| formula | theory | remark | result |
|---|---|---|---|
| isolated Mo adatom on F-passivated Si(111) with one F per top-layer Si atom | r²SCAN+rVV10 | the adatom is metastable, as it's lower once it enters or rearranges the surface; functionals disagree on its spin; an idealized termination | distance to the nearest Si atom (at its lowest site) 2.31 Å; height above the clean surface's outermost atom (at its lowest site) -1.17 Å; magnitude of its Hirshfeld spin moment (at its lowest site) 1.52 μB |
| a single Mo adatom on Cu(111) with Si in a quarter of its top layer | r²SCAN+rVV10 | functionals disagree on its spin; the added element's arrangement is assumed | distance to the nearest Si atom (at its lowest site) 2.45 Å; height above the clean surface's outermost atom (at its lowest site) 1.95 Å; Bader charge (at its lowest site) 0.35 e; magnitude of its Hirshfeld spin moment (at its lowest site) 3.82 μB |
| single Rh adatom on bare C54-TiSi2(001) | r²SCAN+rVV10 | the thin slab distorts; the surface is metastable, as it has a lower form | distance to the nearest Si atom (at the easiest hop's saddle) 2.17 Å; height above the clean surface's outermost atom (at the easiest hop's saddle) 1.42 Å; Bader charge (at the easiest hop's saddle) -1.06 e; magnitude of its Hirshfeld spin moment (at the easiest hop's saddle) 0.00 μB |